| formula | space group | case | experiment | method | result |
|---|---|---|---|---|---|
| alpha-As2Te3 | C2/m | platinum-for-arsenic substitution (Pt_{As}) (6-fold site), 1/12 substitution | undoped As2Te3 (monoclinic, C2/m): band gap 1.0 eV (0 K) | r2SCAN+D3(BJ) | theoretical maximum gap around the Fermi energy 0.560 eV; theoretical highest occupied to lowest unoccupied eigenvalue gap 0.000 eV |
| LiNbO3-type MgTiO3 | - | - | - | PBEsol+U | orientationally averaged effective hole mass (harmonic average) 1.857 mₑ |